- orthorhombic W2Ir3Co3 (space group Amm2, No. 38), Ni-for-Ir substitution (site 1 of 2), sublattice concentration 1/12: HSE06 average DOS within approximately ±0.4 eV of the Fermi level 0.336 states/eV per atom, spin polarisation of the electronic states near the Fermi level 31.70 %, total spin moment per cell 17.53 μB, maximum site-projected spin moment 1.954 μB